Calculated properties

| formula | space group | theory | remark | enthalpy of mixing ΔH_mix from the Pm end members GeSn5N8 and GeHf5N8 [meV atom⁻¹] |
|---|---|---|---|---|
| GeHfSn4N8 | Pm, No. 6 | DFT-PBE | doubtful: the cell and its end members may not have kept one structure | 12.91 |